DFT results

| Crystal | Symmetry | Theory | Result |
|---|---|---|---|
| CuI2Br | P21/m | r²SCAN | average distance from Br to its 2 nearest neighbors 2.481 Å |
| ordered Hf0.5Zr0.5Br2Cl | C2 | r²SCAN+D3(BJ) | average distance from Br to its 2 nearest neighbors 2.674 Å |
| ordered TiBr0.5Cl1.5I | Pm | rev-vdW-DF2 | average distance from Br to its 2 nearest neighbors 2.589 Å; average distance from Cl to its 2 nearest neighbors 2.405 Å |
| Br3 Cd1 Cl3 Rb1 Sb1 | P1 | r²SCAN | average distance from Br to its 2 nearest neighbors 2.803 Å |